Computed values

Ca2Rh6GaSnGe2 [P-6m2] | DFT (r2SCAN) (remark: doubtful: the cell and its end members may not have kept one structure) | energy of mixing from CaRh3GaGe and CaRh3SnGe in the P-6m2 structure: 7.555 meV/atom